DFT results

Formula; Symmetry; System; Functional; Result; experiment
GeHf₃Ni₃Si₂; P6̄2m; under an applied pressure of 12 GPa; PW91; density of states within about 0.2 eV of the Fermi level 0.441 states/eV per atom; -
BiHgO₂; P6₃/mmc; -; PBE+D3(BJ); density of states within about 0.2 eV of the Fermi level 0.574 states/eV per atom; -
Ge₄PbSi₂Sn; Fmm2; -; PBEsol; density of states within about 0.2 eV of the Fermi level 0.041 states/eV per atom; -
AlCu₆Si; Pmm2; -; LDA; density of states within about 0.2 eV of the Fermi level 0.262 states/eV per atom; -
AgMgY₆; P6̄m2; -; r2SCAN; density of states within about 0.2 eV of the Fermi level 1.134 states/eV per atom; -
Co₃Ru₃Ta₂; Pmmm; strained +4.5% in shear between [010] and [100]; PBE; "density of states within about 0.2 eV of the Fermi level 1.096 states/eV per atom; energy relative to the unstrained cell 14.65 meV/atom; shear stress 7.762 GPa"; -
NaLaHf2Te6; Amm2; -; PBE; density of states within about 0.2 eV of the Fermi level 0.145 states/eV per atom; -
BInNP; P3m1; -; LDA; "density of states within about 0.2 eV of the Fermi level 0.205 states/eV per atom; mean Fermi velocity 10.29 10⁵ m/s"; -
GeMn₃; Pm3̄m; -; r2SCAN; "density of states within about 0.2 eV of the Fermi level 0.627 states/eV per atom; mean Fermi velocity 2.940 10⁵ m/s; spin polarisation near the Fermi level -43.60 %; largest spin moment on one atom 3.174 μB"; GeMn3 (hexagonal, P63/mmc): ordered moment 2 μB (for Mn, neutron diffraction)
CN₂Nb₂V; I4mm; -; LDA; "density of states within about 0.2 eV of the Fermi level 0.727 states/eV per atom; largest spin moment on one atom 0.000 μB"; -
CoCu; P6̄m2; (101̄0) in-plane biaxial strain of +1.6%; LDA; "density of states within about 0.2 eV of the Fermi level 1.147 states/eV per atom; mean Fermi velocity 2.961 10⁵ m/s; spin polarisation near the Fermi level -68.70 %; largest spin moment on one atom 1.585 μB"; -
NbS₄Sc; P2/m; -; PBEsol; density of states within about 0.2 eV of the Fermi level 0.141 states/eV per atom; -